{"formula": "α-quartz SiO2(0001) with 9.7 F per nm²", "case": "recoil ejection of SiF2 from the surface, whole SiF₂ group kicked along the outward surface normal, 2 Si–O bonds to the surface, group's Si atom 1.29 Å below the topmost atom, 1.44 nm² cell, 0 K", "xc": "r²SCAN molecular dynamics", "remark": "not checked against measurements; may be off, as the trajectory didn't conserve energy well", "estimated final outward KE of escaped SiF₂O following a recoil of 17.83 eV [eV]": 0.08}